* NiCuZnAl intermetallic (space group No. 99): DFT-r2SCAN Ni-3d N(E_F) per eV per Ni atom 0.48, Cu-3d N(E_F) per eV per Cu atom 0.074, Zn-3d N(E_F) per eV per Zn atom 0.009, Al-3p N(E_F) per eV per Al atom 0.27
* Zr₆NiZn₅ intermetallic (space group No. 71): DFT-r2SCAN Zr-4d N(E_F) per eV per Zr atom 0.39, Ni-3d N(E_F) per eV per Ni atom 0.49, Zn-3d N(E_F) per eV per Zn atom 0.005
* Ca₄Pd₄As₃ (calcium palladium arsenide) (space group No. 15): DFT-r2SCAN Ca-3d N(E_F) per eV per Ca atom 0.15, Pd-4d N(E_F) per eV per Pd atom 0.26, As-4s N(E_F) per eV per As atom 0.023, As-4p N(E_F) per eV per As atom 0.41
* CoNi intermetallic (space group No. 8): DFT-r2SCAN Co-3d N(E_F) per eV per Co atom 0.79, Ni-3d N(E_F) per eV per Ni atom 0.68
* MgIrSn intermetallic (space group No. 129): DFT-r2SCAN Ir-5d N(E_F) per eV per Ir atom 0.34, Sn-5s N(E_F) per eV per Sn atom 0.046, Sn-5p N(E_F) per eV per Sn atom 0.52
* Zr₂Pd₉In intermetallic (space group No. 107): DFT-r2SCAN Zr-4d N(E_F) per eV per Zr atom 0.57, Pd-4d N(E_F) per eV per Pd atom 0.19, In-5s N(E_F) per eV per In atom 0.071, In-5p N(E_F) per eV per In atom 0.54
* Ca₂ZnGa₂ intermetallic (space group No. 12): DFT-r2SCAN Ca-3d N(E_F) per eV per Ca atom 0.52, Zn-3d N(E_F) per eV per Zn atom 0.014, Ga-4s N(E_F) per eV per Ga atom 0.031, Ga-4p N(E_F) per eV per Ga atom 0.86
* SrPtZn₂ intermetallic (space group No. 166): DFT-r2SCAN Sr-4d N(E_F) per eV per Sr atom 0.56, Pt-5d N(E_F) per eV per Pt atom 0.13, Zn-3d N(E_F) per eV per Zn atom 0.010
* Y₃Pt₂Au intermetallic (space group No. 65): DFT-r2SCAN Y-4d N(E_F) per eV per Y atom 0.62, Pt-5d N(E_F) per eV per Pt atom 0.22, Au-5d N(E_F) per eV per Au atom 0.10
* Nb₂Pt₉Al intermetallic (space group No. 123): DFT-r2SCAN Nb-4d N(E_F) per eV per Nb atom 1.91, Pt-5d N(E_F) per eV per Pt atom 0.31, Al-3p N(E_F) per eV per Al atom 0.39
* Sc4MgPtCu2 (space group R-3m): DFT-r2SCAN Sc-3d N(E_F) per eV per Sc atom 0.86, Pt-5d N(E_F) per eV per Pt atom 0.11, Cu-3d N(E_F) per eV per Cu atom 0.098
* MgAu₆ intermetallic (space group No. 123): DFT-r2SCAN Au-5d N(E_F) per eV per Au atom 0.071
* Y₃SnN (yttrium tin nitride) (space group No. 221): DFT-r2SCAN Y-4d N(E_F) per eV per Y atom 0.77, Sn-5s N(E_F) per eV per Sn atom 0.019, Sn-5p N(E_F) per eV per Sn atom 0.15, N-2p N(E_F) per eV per N atom 0.060
* Ba7Pt3 (space group P63mc): DFT-r2SCAN Ba-5d N(E_F) per eV per Ba atom 0.65, Pt-5d N(E_F) per eV per Pt atom 0.089
* SrNiPdAs₂ (strontium nickel palladium arsenide) (space group No. 119): DFT-r2SCAN Sr-4d N(E_F) per eV per Sr atom 0.28, Ni-3d N(E_F) per eV per Ni atom 0.77, Pd-4d N(E_F) per eV per Pd atom 0.30, As-4s N(E_F) per eV per As atom 0.038, As-4p N(E_F) per eV per As atom 0.34
* V₂RuN (vanadium ruthenium nitride) (space group No. 194): DFT-r2SCAN V-3d N(E_F) per eV per V atom 0.71, Ru-4d N(E_F) per eV per Ru atom 0.70, N-2p N(E_F) per eV per N atom 0.045
* Zr₂PdSi₂ (zirconium palladium silicide) (space group No. 12): DFT-r2SCAN Zr-4d N(E_F) per eV per Zr atom 0.75, Pd-4d N(E_F) per eV per Pd atom 0.18, Si-3p N(E_F) per eV per Si atom 0.13
* YMgZn5 (space group Pnma): DFT-r2SCAN Y-4d N(E_F) per eV per Y atom 1.07, Zn-3d N(E_F) per eV per Zn atom 0.009
* Rh₇Ga intermetallic (space group No. 225): DFT-r2SCAN Rh-4d N(E_F) per eV per Rh atom 0.96, Ga-4s N(E_F) per eV per Ga atom 0.13, Ga-4p N(E_F) per eV per Ga atom 0.10
* YAgAs₂ (yttrium silver arsenide) (space group No. 129): DFT-r2SCAN Y-4d N(E_F) per eV per Y atom 0.13, Ag-4d N(E_F) per eV per Ag atom 0.045, As-4s N(E_F) per eV per As atom 0.021, As-4p N(E_F) per eV per As atom 0.28
* Sc₅AsTe₅ (space group No. 12): r2SCAN+rVV10 Sc-3d N(E_F) per eV per Sc atom 0.82, As-4s N(E_F) per eV per As atom 0.003, As-4p N(E_F) per eV per As atom 0.046, Te-5s N(E_F) per eV per Te atom 0.002, Te-5p N(E_F) per eV per Te atom 0.063
* D024 HfPt₃: DFT-r2SCAN Hf-5d N(E_F) per eV per Hf atom 0.046, Pt-5d N(E_F) per eV per Pt atom 0.059
* Nb₁₄RuPd intermetallic (space group No. 65): DFT-r2SCAN Nb-4d N(E_F) per eV per Nb atom 0.85, Ru-4d N(E_F) per eV per Ru atom 0.49, Pd-4d N(E_F) per eV per Pd atom 0.35
* TiCr₂Mn₃ intermetallic (space group No. 123): DFT-r2SCAN Ti-3d N(E_F) per eV per Ti atom 0.87, Cr-3d N(E_F) per eV per Cr atom 0.58, Mn-3d N(E_F) per eV per Mn atom 0.38